First-principles data

Compound & Symmetry & System & Functional & Remark & Result \\
\hline
gas-phase dissociation PH2(SMe) → PH(SMe) + H & - & - & PBE0-D3(BJ)//ωB97X-D3(BJ) & not checked against measurements & bond dissociation energy at 0 K 2.99 eV \\
bare Rh(111) surface & - & O atom (bonded to 3 Rh of the surface) of reacted RuO4 (split into O3Ru (on Rh) and O (on Rh)), 1.01 nm⁻² coverage & RPBE ΔSCF on r²SCAN+rVV10 geometries & not checked against measurements; other products may be lower & chemical shift of the oxygen 1s binding energy relative to oxygen bonded to ruthenium in RuO$_4$ vapour, corrected by adding the work function of the adsorbate-free surface -4.21 eV \\
Mo(321) with adsorbed MoOCl$_4$ & - & - & detailed balance with unit sticking on optB88-vdW//rev-vdW-DF2 & the same calculation in rev-vdW-DF2 missed its lab check on binding energies & log10 k$_{des}$(200 °C) in s⁻¹ -53.9; log10 k$_{des}$(300 °C) in s⁻¹ -41.4; log10 k$_{des}$(400 °C) in s⁻¹ -32.7 \\
isolated neutral V–Ni atom pair & - & lowest-energy state found, with respect to the isolated atoms & scalar-relativistic ωB97M-V & not checked against measurements & interaction potential at an internuclear distance of 0.5 Å 1100.2 eV; interaction potential at an internuclear distance of 0.6 Å 560.6 eV; interaction potential at an internuclear distance of 0.7 Å 305.5 eV; interaction potential at an internuclear distance of 0.8 Å 176.7 eV; interaction potential at an internuclear distance of 0.9 Å 104.7 eV; interaction potential at an internuclear distance of 1 Å 61.78 eV \\
surface-hydroxylated α-Al$_2$O$_3$(0001) with bridge-bonded OH at an areal density of 15.3 nm⁻² & - & band of the bend of OH bonded to two Al and Hf (the lower in wavenumber of 2 such; 2 modes per cell) at the reacting site before the step O-HfCl3* + H2O → O-HfCl2(OH)* + HCl (earlier: HfCl4 binds at O-H and loses Cl as HCl), in-plane cell area of 1.4 nm² & DFT (PBEsol) & not checked against measurements; less sure, as it couples to atoms that were held & IR band intensity per simulation cell (electric field along the surface normal) 2.3 km/mol \\
a-In-Zn-O (cation ratio In:Zn = 2:1) & - & H atom (neighbours Zn at 1.72 Å (which has 3 O), In at 1.82 Å (4 O); nearest O at 2.47 and 2.65 Å) at interstitial H (charge -1; as H on metal; nearest metals Zn at 1.7 Å, In at 1.8 Å, Zn at 3.0 Å, In at 3.2 Å and In at 3.3 Å) & LAK on r²SCAN geometries & such values missed their lab check, which had only other elements; a learned potential made the glass; usually not the lowest form at this charge & electric quadrupole coupling constant C_Q of the ²H nucleus 0.077 MHz; EFG asymmetry parameter η 0.19 \\
gas-phase dissociative electron attachment e⁻ + PCl2(OiPr) → PCl2⁻ + OiPr & - & - & ωB97M-V//ωB97X-D3(BJ) & not checked against measurements & thermochemical onset at 0 K 2.24 eV \\
trisilylamine adsorbed on Si(100)-(2×1), with one H on each dimer atom & - & coverage 0.85 per nm², intact & r²SCAN+rVV10 & not checked against measurements & adsorbate binding energy E$_b$ (more negative = stronger binding) -0.42 eV \\
bare C54-TiSi$_2$(001) slab & - & reaction MoCp2H2 → MoH(C5H5)2* + H* (MoCp2H2 = bis(cyclopentadienyl)dihydridomolybdenum), A = 1.57 nm² per cell & optB88-vdW//r²SCAN+rVV10 & r2SCAN+rVV10 missed its lab check on barriers; a higher saddle may lie on the way; the slab has a lower form & energy of the transition state with respect to the separated reactants -1.77 eV \\
zirconium-doped wurtzite Al$_{0.75}$Sc$_{0.25}$N (6.25% of the cation sites) with 2.08% compensating cation vacancies & - & σ = 0, Al$_{32}$Sc$_{12}$Zr$_3$N$_{48}$ SQS (one configuration), lowest path found for P reversal of 48 f.u., no constraint on the path & r2SCAN meta-GGA & not checked against measurements & polarization reversal barrier 52.8 meV per formula unit \\
reaction cyclo[CCHCHCHCHCH]* → cyclo[CCCHCHCHCH]* + H* on Si-terminated TiSi(210) (axes b < c < a) & - & - & rev-vdW-DF2 & - & C-H separation at the saddle point for the dissociating bond 1.68 Å; transition-state imaginary-mode wavenumber with immobile slab atoms, sign dropped 997 1/cm; net Bader charge of the adsorbate at the transition state -1.40 e; ZPE correction to the forward barrier -0.17 eV \\
amorphous indium gallium zinc oxide with an atomic ratio of In:Ga:Zn = 2:1:2 & - & Zn atom (bonded to 4 O; 1.97 Å from the defect) at an O vacancy (charge 0; the missing O was bonded to 2 Ga and 1 Zn; nearest metals Ga at 1.4 Å, Ga at 1.7 Å, Zn at 2.0 Å, Zn at 3.0 Å and In at 3.2 Å) & r2SCAN meta-GGA & such values missed their lab check; a learned potential made the glass & ⁶⁷Zn quadrupolar coupling constant C_Q 17.2 MHz; EFG asymmetry parameter η 0.75 \\
rearranged bare (010)-oriented beta-Ga$_2$O$_3$ surface that has adsorbed 10.2 × 10¹⁴ HBr molecules/cm² & - & removal of one surface atom as GaBr3(g), surface area of 1.37 nm² per cell & rev-vdW-DF2//r²SCAN+rVV10 & not checked against measurements; a rebuilt layer, which a real surface needn't reach; an upper bound & energy of removal at the most favourable site found, using surface ligands where any are needed 0.94 eV \\
crystalline SiO$_2$ in the α-cristobalite form, (101) face, with 4.9 F atoms/nm² & - & ligand transfer F* + Hacac → acac* + HF, which hands acac to a top Si atom (originally bonded to 3 O and 1 F), surface area of 1.63 nm² per cell & RPBE//r²SCAN+rVV10 & not checked against measurements; the product has a lower form & reaction energy from the separated reactants to the separated products 1.32 eV; ΔE$_{des}$ of the gaseous product 0.25 eV \\
gaseous Y(SiH3)3 & - & name: tris(silyl)yttrium & ωB97X-D3(BJ) & - & zero point energy (ZPE) 1.889 eV \\
GaN & P63mc & ordered alloy with Fe on 1 of 8 Ga sites, wurtzite structure, neutral Ga7FeN8 cell of symmetry P3m1, in tension along [0001], other stresses relaxed & RPBE & not checked against measurements; earlier instabilities weren't tested & ideal strength in tension (first peak of the true stress vs. strain curve) 26.0 GPa; ε$_{eng}$ at peak tensile stress 13.1 %; ideal tensile strength change (σ$_{alloy}$ − σ$_{host}$)/σ$_{host}$ -0.5 % \\